| Crystal | Symmetry | Method | Result |
|---|---|---|---|
| Cu₃AsTe₂Se₂ | C2, #5 | MACE-MPA-0 (machine-learned potential) | isotropic shear modulus μ (Hill approximation) 12.22 GPa; Young's modulus (Voigt–Reuss–Hill average) 33.69 GPa; νH 0.379; aggregate compressional wave velocity VP 3.316 km/s; shear sound speed (polycrystalline) 1.465 km/s; Debye temperature derived from elastic moduli 168.9 K |
| TiNiZnIn | F-43m | MACE-MPA-0 (machine-learned potential) | isotropic shear modulus μ (Hill approximation) 44.03 GPa; Young's modulus (Voigt–Reuss–Hill average) 117.7 GPa; C11 145.0 GPa; C12 108.0 GPa; C44 77.64 GPa; νH 0.337 |
| Cd4Hg2SSe5 | P3m1 | PBEsol | isotropic shear modulus μ (Hill approximation) 14.61 GPa; Young's modulus (Voigt–Reuss–Hill average) 40.12 GPa; C11 73.09 GPa; C12 45.60 GPa; C13 38.32 GPa; C33 83.63 GPa |
| MgCd3S2Te2 | P3m1 | PBEsol | isotropic shear modulus μ (Hill approximation) 13.86 GPa; Young's modulus (Voigt–Reuss–Hill average) 37.86 GPa; C11 66.07 GPa; C12 38.94 GPa; C13 34.05 GPa; C33 78.23 GPa |
| Rb₂InSbTe₄ | P2/m, #10 | PET-MAD-S 1.6 (machine-learned potential) | isotropic shear modulus μ (Hill approximation) 15.09 GPa; Young's modulus (Voigt–Reuss–Hill average) 38.28 GPa; νH 0.268; aggregate compressional wave velocity VP 3.033 km/s; shear sound speed (polycrystalline) 1.707 km/s; Debye temperature derived from elastic moduli 170.0 K |
| TiRhSi | P6₃/mmc, #194 | PET-OMAD-S (machine-learned potential) | isotropic shear modulus μ (Hill approximation) 37.41 GPa; Young's modulus (Voigt–Reuss–Hill average) 105.2 GPa; C11 314.9 GPa; C12 174.4 GPa; C13 128.2 GPa; C33 232.5 GPa |
| GaAl₅P₃As₃ | P3m1, #156 | PET-OMAD-S (machine-learned potential) | isotropic shear modulus μ (Hill approximation) 38.11 GPa; Young's modulus (Voigt–Reuss–Hill average) 97.48 GPa; C11 130.3 GPa; C12 54.29 GPa; C13 36.11 GPa; C33 148.2 GPa |
| Na2YBiTe4 | P2/m | PET-MAD-S 1.6 (machine-learned potential) | isotropic shear modulus μ (Hill approximation) 18.13 GPa; Young's modulus (Voigt–Reuss–Hill average) 45.24 GPa; ω_max(Γ) of the simulation cell 171.0 cm-1; νH 0.248; aggregate compressional wave velocity VP 3.143 km/s; shear sound speed (polycrystalline) 1.820 km/s |
| GaAlNP | P3m1, #156 | PBEsol | isotropic shear modulus μ (Hill approximation) 58.97 GPa; Young's modulus (Voigt–Reuss–Hill average) 151.0 GPa; C11 187.1 GPa; C12 71.07 GPa; C13 68.98 GPa; C33 244.9 GPa |
| InGaV₂O₈ | C2/m, #12 | PET-OMAD-S (machine-learned potential) | isotropic shear modulus μ (Hill approximation) 48.81 GPa; Young's modulus (Voigt–Reuss–Hill average) 123.8 GPa; ω_max(Γ) of the simulation cell 933.1 cm-1; mixing enthalpy with respect to Cmcm InVO₄ and Cmcm GaVO₄ 0.851 meV atom⁻¹; νH 0.268; aggregate compressional wave velocity VP 5.802 km/s |
| scandium niobate | C2/m, #12 | PBEsol | isotropic shear modulus μ (Hill approximation) 51.72 GPa; Young's modulus (Voigt–Reuss–Hill average) 140.4 GPa; νH 0.357; aggregate compressional wave velocity VP 7.527 km/s; shear sound speed (polycrystalline) 3.544 km/s |
| InGa4AlP6 | P3m1 | GFN1-xTB (tight binding) | isotropic shear modulus μ (Hill approximation) 36.78 GPa; Young's modulus (Voigt–Reuss–Hill average) 94.05 GPa; C11 124.7 GPa; C12 45.57 GPa; C13 39.55 GPa; C33 138.1 GPa |